PBEsol + non-self-consistent spin-orbit coupling on rescaled r²SCAN geometries run on Al3Hf in I4/mmm, free-standing 1.11 nm thick (001) film, D022 structure, 5 atomic layers, both faces Al-terminated, 300 K, current along [110] (remark: not checked against measurements) finished: ballistic conductance per width = 6.50 G₀/nm, ballistic conductance per cross-sectional area = 0.456 ×10¹⁵ S/m², ratio to the bulk's ballistic conductance per area = 0.999, ratio to the bulk's conductivity (at the same constant relaxation time) = 0.674
RPBE on rescaled r²SCAN geometries run on hexagonal NTa in P6̄m2, unsupported 0.72-nm-thick nanosheet with (0001) faces, made, conduction along [11̄00] at 300 K, ordered array of 6.7 fluorine adatoms per nm² on the upper face of 5 atomic layers ending in tantalum on both sides (remark: not checked against measurements; functionals differ widely on its moments) finished: ballistic conductance per width (Fermi level shifted by -0.2 eV) = 6.54 G₀/nm, ballistic conductance per width (Fermi level shifted by -0.1 eV) = 5.59 G₀/nm, ballistic conductance per width (Fermi level shifted by +0.1 eV) = 3.73 G₀/nm, ballistic conductance per width (Fermi level shifted by +0.2 eV) = 2.93 G₀/nm
PBEsol on rescaled r²SCAN geometries run on tetragonal Al₂Cu in I4/mcm, unsupported 3.11-nm-thick nanosheet with (110) faces, made, 29 atomic layers, Al termination on both faces, as-cut d12 = 1.35 Å to the subsurface Al layer, ordered O overlayer on the top face, coverage 4.9 atoms nm⁻², T = 300 K, I ∥ [001] (remark: not checked against measurements) finished: ballistic conductance per width (Fermi level shifted by -0.2 eV) = 27.3 G₀/nm, ballistic conductance per width (Fermi level shifted by -0.1 eV) = 28.8 G₀/nm, ballistic conductance per width (Fermi level shifted by +0.1 eV) = 26.7 G₀/nm, ballistic conductance per width (Fermi level shifted by +0.2 eV) = 26.7 G₀/nm
RPBE on rescaled r²SCAN geometries run on Au in Fm-3m, free-standing 0.71 nm thick (111) film, 3 atomic layers, with 6.8 F atoms/nm² adsorbed in an ordered layer on the top face, 300 K, current along [1-21] (remark: not checked against measurements) finished: ballistic conductance per width = 6.57 G₀/nm, ballistic conductance per cross-sectional area = 0.700 ×10¹⁵ S/m², ratio to the bulk's ballistic conductance per area = 0.837, ratio to the bulk's conductivity (at the same constant relaxation time) = 0.700, ratio to the clean film's ballistic conductance (along the same crystal direction) = 0.806
PBEsol on rescaled r²SCAN geometries run on cubic Al₂Pt in Fm3̄m, unsupported 1.08-nm-thick nanosheet with (100) faces, made, thickness 7 atomic layers, two Al-terminated surfaces, T = 300 K, I ∥ [001] (remark: not checked against measurements) finished: ballistic conductance per width (Fermi level shifted by -0.2 eV) = 11.0 G₀/nm, ballistic conductance per width (Fermi level shifted by -0.1 eV) = 11.0 G₀/nm, ballistic conductance per width (Fermi level shifted by +0.1 eV) = 9.66 G₀/nm, ballistic conductance per width (Fermi level shifted by +0.2 eV) = 10.8 G₀/nm
RPBE on rescaled r²SCAN geometries run on TiAl in P4/mmm, free-standing 1.39 nm thick (111) film, indices of the four-atom cell, 6 atomic layers, 300 K, current along [11-2] (remark: not checked against measurements; a lower magnetic state may have been missed) finished: ballistic conductance per width = 7.80 G₀/nm, ballistic conductance per cross-sectional area = 0.431 ×10¹⁵ S/m², ratio to the bulk's ballistic conductance per area = 0.540, ratio to the bulk's conductivity (at the same constant relaxation time) = 0.399, share of the ballistic conductance in the majority spin channel = 59 %
r2SCAN run on hexagonal MoP in P6̄m2, unsupported 0.65-nm-thick nanosheet with (112̄0) faces, made, 4-atomic-layer slab, ordered N adsorption on the top side at a coverage of 5.6 × 10¹⁴ atoms/cm², conduction along [0001] at 300 K (remark: not checked against measurements; magnetic here, unlike the bulk, perhaps spuriously; functionals differ widely on its moments) finished: ballistic conductance per width = 2.61 G₀/nm, ballistic conductance per cross-sectional area = 0.313 ×10¹⁵ S/m², ratio to the bulk's ballistic conductance per area = 0.426, ratio to the bulk's conductivity (at the same constant relaxation time) = 0.160, share of the ballistic conductance in the majority spin channel = 54 %, ratio to the clean film's ballistic conductance (along the same crystal direction) = 0.560
PBEsol on rescaled r²SCAN geometries run on Ag in Fm-3m, free-standing 0.71 nm thick (111) film, 3 atomic layers, with 6.9 Cl atoms/nm² adsorbed in an ordered layer on the top face, 300 K, current along [10-1] (remark: not checked against measurements; the adsorbed atoms are so close that they probably repel and overlap) finished: ballistic conductance per width (Fermi level shifted by -0.2 eV) = 6.13 G₀/nm, ballistic conductance per width (Fermi level shifted by -0.1 eV) = 6.28 G₀/nm, ballistic conductance per width (Fermi level shifted by +0.1 eV) = 5.45 G₀/nm, ballistic conductance per width (Fermi level shifted by +0.2 eV) = 5.49 G₀/nm
RPBE on rescaled r²SCAN geometries run on trigonal NTa₂ in P3̄m1, unsupported 1.17-nm-thick nanosheet with (011̄1) faces, made, 15 atomic layers thick, terminated on each side by Ta 0.18 Å above the next N plane before relaxation, current in the [21̄1̄0] direction at 300 K (remark: not checked against measurements) finished: ballistic conductance per width (Fermi level shifted by -0.2 eV) = 6.80 G₀/nm, ballistic conductance per width (Fermi level shifted by -0.1 eV) = 8.08 G₀/nm, ballistic conductance per width (Fermi level shifted by +0.1 eV) = 9.64 G₀/nm, ballistic conductance per width (Fermi level shifted by +0.2 eV) = 10.5 G₀/nm
r2SCAN run on Al3Ti in I4/mmm, free-standing 2.28 nm thick (112) film, D022 structure, 10 atomic layers, 300 K, current along [1-10] (remark: not checked against measurements; magnetic here, unlike the bulk, perhaps spuriously; functionals differ widely on its moments) finished: ballistic conductance per width = 8.58 G₀/nm, ballistic conductance per cross-sectional area = 0.291 ×10¹⁵ S/m², ratio to the bulk's ballistic conductance per area = 0.589, ratio to the bulk's conductivity (at the same constant relaxation time) = 0.351, share of the ballistic conductance in the majority spin channel = 49 %
RPBE on rescaled r²SCAN geometries run on orthorhombic Si₂Ti in Fddd, unsupported 1.24-nm-thick nanosheet with (010) faces, made, shortest axis: a, longest axis: c, atomic layers: 18, termination: Si on both faces (cut 0.72 Å above the next Ti layer), top-face adsorbate: ordered F, coverage: 4.9 atoms/nm², temperature: 300 K, transport direction: [101̄] (remark: not checked against measurements) finished: ballistic conductance per width = 5.69 G₀/nm, ballistic conductance per cross-sectional area = 0.353 ×10¹⁵ S/m², ratio to the bulk's ballistic conductance per area = 0.614, ratio to the bulk's conductivity (at the same constant relaxation time) = 0.377, ratio to the clean film's ballistic conductance (along the same crystal direction) = 0.774
PBEsol on rescaled r²SCAN geometries run on hexagonal Si₂Ta in P6₂22, unsupported 1.2-nm-thick nanosheet with (101̄0) faces, made, 17-layer slab, Si-terminated on both sides, outermost Si–Si interlayer spacing 0.66 Å before relaxation, transport along [0001] at 300 K (remark: not checked against measurements) finished: ballistic conductance per width = 5.94 G₀/nm, ballistic conductance per cross-sectional area = 0.386 ×10¹⁵ S/m², ratio to the bulk's ballistic conductance per area = 1.12, ratio to the bulk's conductivity (at the same constant relaxation time) = 0.399
PBEsol on rescaled r²SCAN geometries run on NiSi in Pnma, free-standing 1.28 nm thick (100) film, 20 atomic layers, both faces Si-terminated and cut 0.87 Å above the next Ni layer, with 5.4 N atoms/nm² adsorbed in an ordered layer on the top face, 300 K, current along [001] (remark: not checked against measurements; partly reconstructed from the ideal cut; functionals differ widely on its moments) finished: ballistic conductance per width (Fermi level shifted by -0.2 eV) = 3.95 G₀/nm, ballistic conductance per width (Fermi level shifted by -0.1 eV) = 4.94 G₀/nm, ballistic conductance per width (Fermi level shifted by +0.1 eV) = 5.80 G₀/nm, ballistic conductance per width (Fermi level shifted by +0.2 eV) = 5.43 G₀/nm
RPBE on rescaled r²SCAN geometries run on trigonal Al₃Pd₂ in P3̄m1, unsupported 1.48-nm-thick nanosheet with (112̄0) faces, made, 7-layer slab at 300 K, current in the [0001] direction (remark: not checked against measurements) finished: ballistic conductance per width (Fermi level shifted by -0.2 eV) = 10.2 G₀/nm, ballistic conductance per width (Fermi level shifted by -0.1 eV) = 10.4 G₀/nm, ballistic conductance per width (Fermi level shifted by +0.1 eV) = 10.1 G₀/nm, ballistic conductance per width (Fermi level shifted by +0.2 eV) = 9.60 G₀/nm
RPBE on rescaled r²SCAN geometries run on hexagonal CW in P6̄m2, unsupported 0.71-nm-thick nanosheet with (0001) faces, made, conduction along [11̄00] at 300 K, ordered array of 6.8 fluorine adatoms per nm² on the upper face of 5 atomic layers ending in tungsten on both sides (remark: not checked against measurements) finished: ballistic conductance per width (Fermi level shifted by -0.2 eV) = 4.42 G₀/nm, ballistic conductance per width (Fermi level shifted by -0.1 eV) = 4.75 G₀/nm, ballistic conductance per width (Fermi level shifted by +0.1 eV) = 5.43 G₀/nm, ballistic conductance per width (Fermi level shifted by +0.2 eV) = 4.55 G₀/nm
PBEsol + non-self-consistent spin-orbit coupling on rescaled r²SCAN geometries run on Nb3Al in Pm-3n, free-standing 1.5 nm thick (100) film, 11 atomic layers, both faces Al/Nb-terminated, 300 K, current along the more conductive in-plane <100> axis (remark: not checked against measurements; functionals differ widely on its moments) finished: ballistic conductance per width (Fermi level shifted by -0.2 eV) = 7.98 G₀/nm, ballistic conductance per width (Fermi level shifted by -0.1 eV) = 7.47 G₀/nm, ballistic conductance per width (Fermi level shifted by +0.1 eV) = 6.73 G₀/nm, ballistic conductance per width (Fermi level shifted by +0.2 eV) = 6.64 G₀/nm